First-principles data

orthorhombic Sr₂Cu₂In (space group Immm) by PET-OMat-S (machine-learned potential) => average volume per atom 26.0 Å³ per atom
orthorhombic TiNb₆Ga (space group Amm2) by optB88-vdW => E_f -0.08 eV/atom
monoclinic Ti₂V₃C₄ (space group C2/m) by DFT (r2SCAN) => shortest bond length from C to its first coordination sphere 1.970 angstrom, longest C bond length in the first coordination shell 2.147 angstrom
orthorhombic Ti₆SnPb (space group Amm2) by DFT (r2SCAN) => mean bond length at the Pb site for 12-fold coordination 2.963 angstrom